First-principles data

formula; space group; theory; result
YCu6O8; Fm-3m; DFT (r2SCAN); "nearest-neighbour Cu–O distance 1.92 Å; nearest-neighbour Y–O distance 2.31 Å"
C6H5O7PSSn2; P-1; r2SCAN+rVV10; "nearest-neighbour H–O distance 0.97 Å; nearest-neighbour H–C distance 1.08 Å; C–C nearest-neighbor distance 1.39 Å; nearest-neighbour O–S distance 1.46 Å; nearest-neighbour P–O distance 1.52 Å; nearest-neighbour Sn–O distance 2.12 Å"
ThPd2Ge2; I4/mmm; DFT (r2SCAN); "Ge–Ge nearest-neighbor distance 2.46 Å; nearest-neighbour Pd–Ge distance 2.52 Å; nearest-neighbour Th–Ge distance 3.29 Å"
delta-Sb2Te; -; r2SCAN+rVV10; "Sb–Sb nearest-neighbor distance 2.92 Å; nearest-neighbour Sb–Te distance 3.01 Å"